Compound & Symmetry & Case & Method & Remark & Ionization potential [eV] & experiment \\
\hline
ClHf2PS2 & Pm & 2D sheet, 1L & rev-vdW-DF2 & doubtful & 5.6 & - \\
Hg2Mg3S4Se & R3m & (11-20) surface, 8.2 Å film & PBEsol & - & 5.8 & - \\
silicon dioxide & Pna21 & (0 1 0) surface plane, t_film = 14.1 Å & HSE06@PBE & - & 9.4 & SiO2 (amorphous): ionisation energy = 9.4 eV \\
thallous oxide & R-3m & 2D sheet, N = 3 layers & r2SCAN+rVV10 & - & 5.0 & - \\
potassium silicofluoride & - & thin film exposing the (110) face, thickness ≈ 12 Å, Br substituted for the outermost F & LDA & - & 4.3 & - \\
pyrite-type stannic oxide & - & (0 0 1) surface plane, t_film = 5.1 Å & PBE & - & 7.5 & SnO2 (P42/mnm): ionisation energy = 8.6 eV \\
ordered Ga0.5Al0.5N & Cm & (0 1 0) surface plane, t_film = 7.9 Å & HSE06@PBE & - & 6.6 & - \\
3R-molybdenum(IV) telluride & - & 2D sheet, N = 4 layers & LDA & doubtful & 5.1 & MoTe2 (P63/mmc): ionisation energy = 4.9 eV ((0001) face, photoemission) \\
WSeS & - & sheet & PBEsol & doubtful & 5.5 & - \\
chalcopyrite beryllium silicon nitride & - & (1 1 0) surface plane, t_film = 7.2 Å & RPBE & - & 5.9 & - \\
perovskite NaSbO3 & Pnma & (100) surface, 5.5 Å film & HSE06@PBE & - & 7.4 & - \\
cadmium(II) sulfide & - & thin film exposing the (110) face, thickness ≈ 10 Å, Se substituted for the outermost S & PBEsol & - & 5.7 & - \\
WTe2 & R3m & sheet, 3 layers & PBE & doubtful & 4.7 & - \\
beta-YDS & C2/m & (1 1 0) surface plane, t_film = 10.8 Å & HSE06@PBE & - & 7.6 & - \\
ordered GaTe0.5Se0.5 & - & 2D sheet & PBE+D3 & doubtful & 5.2 & - \\
CdCl2-type cobalt dichloride & R-3m & 2D sheet, N = 4 layers & HSE06 & - & 8.2 & - \\